- monoclinic Ni5In4Sn [Cm, no. 8]: r²SCAN average distance from the Ni site to its first coordination shell 2.696 angstrom